First-principles data

Task: estimate the PET-MAD-S 1.6 (machine-learned potential) result for BiSr2I (R-3m).
Answer: atomic volume 41.2 A^3/atom

Task: estimate the HSE06 result for the (001) surface of Mn5Ga6 (Immm) (11.8 Å film) (remark: doubtful: it includes the strain energy of another functional's geometry).
Answer: specific surface energy 0.68 J/m^2

Task: estimate the HISS result for a 2D sheet of ordered PtS0.75Se1.25.
Answer: theoretical width of the largest electronic gap close to E_F 2.402 eV and theoretical ε(lowest unoccupied) − ε(highest occupied) 2.402 eV

Task: estimate the PBEsol result for a thin (11-20)-oriented layer of ScYRb2S4 (thickness of about 8 Å, with substitution of the outermost Rb by Na).
Answer: conduction band minimum below the vacuum level 2.13 eV

Q: What does r2SCAN give for As substituting for Sb (4-fold site) in La2Ni4GeSb3 (P-4m2) (1 in 12)?
A: The a-axis length is 4.393 Å, the unit cell dimension c is 9.953 Å, the avg. dopant–NN distance (4 neighbors) is 2.370 Å and the change in cell volume per atom is -1.012 %.

Q: What does HSE06 give for neutral V_Sc in Pd2Pt5Sc (I4/mmm) (32 atoms per supercell, pure elements as reference) (remark: doubtful: it includes the strain energy of another functional's geometry)?
A: The E_f is 5.71 eV.

Task: estimate the LDA result for a (010) slab of Sn2Ag4Ba3 (C2/m) (9.6 Å slab) (remark: doubtful: it includes the strain energy of another functional's geometry).
Answer: specific surface energy 0.86 J/m^2

Q: What does HSE12s give for a thin (100)-oriented layer of ZnRhSr (roughly 9 angstroms thick, using the ordered phase's crystallographic axes, outermost rhodium atoms replaced by ruthenium)?
A: The magnetization M is 0.28 μB per atom.

Task: estimate the PBEsol result for Cl_O (4-fold site) in orthorhombic lanthanum titanium trioxide (Pnma) (1 out of 24).
Answer: density of states N(E) averaged over approximately E_F ± 0.4 eV 0.496 states/eV per atom

Q: What does LDA give for ReW3Se4Te4 (Imm2) (remark: doubtful: it includes the strain energy of another functional's geometry)?
A: The ΔE_f is -0.22 eV atom⁻¹.

Task: estimate the optB86b-vdW result for As substituting for S in Ti4C2SSe (P-6m2) (1 in 4) (remark: doubtful: it includes the strain energy of another functional's geometry).
Answer: energy of substitution 1.93 eV

Task: estimate the PBEsol result for Au substituting for Te in TeO3 (R-3c) (25% Au).
Answer: net magnetic moment of the simulation cell (spin only) 1 μB and largest local magnetic moment (spin contribution) 0.118 μB

Q: What does r2SCAN give for Se_S in rock-salt yttrium monosulphide (Fm-3m) (dopant: Se, 12.5%)?
A: The a-axis length is 5.561 Å, the avg. dopant–NN distance (6 neighbors) is 2.908 Å and the change in cell volume per atom is 2.019 %.

Task: estimate the PET-OMat-S (machine-learned potential) result for neutral Sb_In in In2Au7MnSb2 (I4/mmm) (24 atoms per supercell, pure elements as reference) (remark: not the ground state).
Answer: E_f 0.31 eV

Q: What does MEAM (force field) give for a (0001) slab of Pt3V (P63/mmc) (8.9 Å slab)?
A: The specific surface energy is 1.96 J/m^2.

Q: What does r2SCAN give for a (110) slab of Pd4Pt4Fe (I4/mmm) (5.8 Å slab)?
A: The specific surface energy is 1.79 J/m^2.